Li2K2SeTe (space group P4mm), uniaxial strain ε = +1.2% along [110] by HISS -> lowest optical phonon at the zone centre (negative if imaginary) 80.30 cm⁻¹
CdB2PbO6 (space group R-3) by r2SCAN -> energy of formation -1.90 eV per atom